## Al<sub>5</sub>PAs<sub>4</sub> (#8), point defect Sn<sub>As</sub> (site 2 of 2), 1/12 substitution
PBE results
lattice parameter along the a axis: 7.011 Å
b: 20.29 Å
cell length c: 4.040 Å
average distance from the dopant site to its 4 nearest neighbors: 2.627 Å
lattice volume change on a per-atom basis: 1.926 %

## MnB<sub>2</sub>VO<sub>6</sub> (#148)
PBE results
lattice parameter along the a axis: 4.672 Å
cell length c: 14.78 Å

## TaW<sub>2</sub>MoSe<sub>8</sub> (#156), point defect Bi<sub>W</sub> (site 2 of 2), Bi doping level: 12.5%
PBE+D3(BJ) results
lattice parameter along the a axis: 3.364 Å
cell length c: 25.31 Å
average distance from the dopant site to its 6 nearest neighbors: 2.764 Å
lattice volume change on a per-atom basis: 2.343 %

## MgCdTe<sub>2</sub> (#115), point defect I<sub>Te</sub>, 1/16 substitution
PBEsol results
lattice parameter along the a axis: 4.620 Å
cell length c: 6.463 Å
average distance from the dopant site to its 4 nearest neighbors: 3.030 Å
lattice volume change on a per-atom basis: 2.074 %

## SiGe (#166)
r2SCAN results
lattice parameter along the a axis: 3.925 Å
cell length c: 19.24 Å

## HfTiN2 (Pmmn), Ge substituting for Ti, 1 in 8
r2SCAN results
lattice parameter along the a axis: 3.131 Å
b: 4.415 Å
cell length c: 6.227 Å
average distance from the dopant site to its 6 nearest neighbors: 2.218 Å
lattice volume change on a per-atom basis: 1.252 %

## In<sub>2</sub>GaAlO<sub>6</sub> (#146)
PBE results
lattice parameter along the a axis: 5.227 Å
cell length c: 14.22 Å

## WMo<sub>2</sub>Si<sub>6</sub> (#21)
r2SCAN results
lattice parameter along the a axis: 4.586 Å
b: 7.939 Å
cell length c: 6.591 Å